Calculated properties

| compound | space group | system | method | result |
|---|---|---|---|---|
| Bi₃Sb | Pm, monoclinic | +2.25% strain along [001], no Poisson relaxation | DFT-PBEsol | ⟨dNN⟩ 3.016 Å; minimum distance from Sb to its nearest neighbors 2.987 Å; longest Sb–X distance (X = first-shell neighbor) 3.015 Å |
| Sc₄GaN₅ | R3̄m, rhombohedral | lattice parameters set to Sc₄InN₅ values | DFT-r2SCAN | ⟨dNN⟩ 2.264 Å; average distance from the Ga site to its 6 nearest neighbors 2.219 Å |
| BaSnNb₂O₆ | P4/mmm, tetragonal | -3% (001) biaxial strain, out-of-plane dimension fixed | DFT-PBEsol | ⟨dNN⟩ 2.141 Å; minimum distance from Sn to its nearest neighbors 2.781 Å; longest Sn–X distance (X = first-shell neighbor) 2.803 Å |
| alpha-WSi₂ | - | -3.6% (001) biaxial strain, out-of-plane dimension fixed | DFT-PBEsol | ⟨dNN⟩ 2.543 Å; minimum distance from W to its nearest neighbors 2.544 Å; longest W–X distance (X = first-shell neighbor) 2.606 Å |
| FeCo2Ni | P4/mmm | on the lattice of FePt2Ni | DFT-PBEsol | ⟨dNN⟩ 2.633 Å; average distance from the Co site to its 12 nearest neighbors 2.654 Å |
| NbSe₂Br₂ | C2/m, monoclinic | +3.6% (001) biaxial strain, out-of-plane dimension fixed | PBE+D3(BJ) | ⟨dNN⟩ 2.566 Å; minimum distance from Br to its nearest neighbors 2.790 Å; longest Br–X distance (X = first-shell neighbor) 2.819 Å |
| WMoTe₄ | - | freestanding sheet | DFT-PBEsol | ⟨dNN⟩ 2.708 Å; geometric thickness (center to center of the outermost atoms) 3.618 Å; a-axis lattice constant 3.495 Å; cell parameter along the b axis 6.052 Å; average distance from the Te site to its 3 nearest neighbors 2.709 Å |
| MgSe₂O₅ | C2/c, monoclinic | +2.4% strain along [001], no Poisson relaxation | DFT-PBEsol | ⟨dNN⟩ 1.757 Å; minimum distance from Mg to its nearest neighbors 2.081 Å; longest Mg–X distance (X = first-shell neighbor) 2.130 Å |